Simulation summary

compound & space group & case & functional & remark & log10 of the solubility in He atoms per host atom (100 °C) & log10 of the solubility in He atoms per host atom (400 °C) & log10 of the solubility in He atoms per host atom (800 °C) \\
\hline
RhSi & Pnma & interstitial He atom, p(He) = 1 bar, compound formation neglected & r2SCAN+rVV10 on rescaled r2SCAN geometries & not checked against measurements & -58.8 & -35.6 & -24.9 \\